Computed values

Crystal, Symmetry, System, Functional, Theoretical band-gap energy [eV]
YGe2NbO6, Amm2, "(010) surface, 12.4 Å film", HISS, 4.20
Sc3Zr2N4, R-3m, "(10-11) facet, film 5.5 angstroms in thickness", DFT (r2SCAN), 0.00
PtSbAs, P21/c, "(110) surface, 8.8 Å film", DFT (r2SCAN), 0.00
ordered Mg0.5Hg0.5S, Pna21, "(100) facet, film 3.5 angstroms in thickness", hybrid DFT (HSE06), 3.09
Pd8CuIn2, -, "(100) surface slab, slab thickness of about 13 Å, indexed in the ordered cell, In atoms nearest the surface replaced with Ga", DFT-PBEsol, 0.00
IrCo, R-3m, "(0001) facet, film 8.3 angstroms in thickness", DFT (r2SCAN), 0.00
SrLaCo, Cmcm, "(001) facet, film 9.8 angstroms in thickness", hybrid DFT (HSE06), 0.00
Sc3Pt2Ag3, P-62m, "(10-10) facet, film 6.3 angstroms in thickness", rev-vdW-DF2, 0.00
Rb3K5Pd4S4Se4, P1, -, hybrid DFT (HSE06), 2.05
CoNiB2, C2/m, -, hybrid DFT (HSE06), 0.00
HfCoGe, Pnma, "(001) facet, film 7.1 angstroms in thickness", hybrid DFT (HSE06), 0.00
TaPtS2Se2, Cm, "sheet, 1 layer", HSE06+D3(BJ), 0.00